Compound & Theory & Remark & Adsorption energy (negative if bound) [eV] & Formation energy (against H2O(g), CH4(g) and H2(g)) [eV] \\
\hline
HCOOH on Cu(111) & optB88-vdW//rev-vdW-DF2 & the same calculation in rev-vdW-DF2 missed its lab check & -0.47 & 1.44 \\